Computed values

1. AgRhMg3 (Cmcm, orthorhombic), neutral C_i defect, calculated in a cell of 30 atoms: DFT-r2SCAN mean density of states in a window of roughly ±0.4 eV centred on EF 0.374 states/eV per atom
2. K2MgH4 (I4/mmm), (001) surface, 6.7 Å film: PBEsol+D3(BJ) surface energy γ 0.33 J m-2